Calculated properties

When Dy3Ni19B10 (space group C2/m) is calculated with r2SCAN, the shortest B–B distance is 1.80 Å, the Ni–B nearest-neighbor distance is 2.02 Å, the Dy–Ni nearest-neighbor distance is 2.75 Å and the Dy–B nearest-neighbor distance is 2.77 Å.